DFT results

- Ti4CuLiS8 (F-43m, #216): HSEsol calculated energy gap 0.00 eV
- GaSc2N3 (P-3m1, #164), +1.2% isotropic strain within the (0001) plane: PBEsol0 calculated energy gap 2.52 eV
- In4CdAs4Se (R3m, #160): r²SCAN (remark: doubtful: the gap is so narrow that the bands may be crossed or inverted) calculated energy gap 0.10 eV
- Ga2InLuO6 (P-3m1, #164), -1% isotropic strain within the (0001) plane: MS2 calculated energy gap 1.88 eV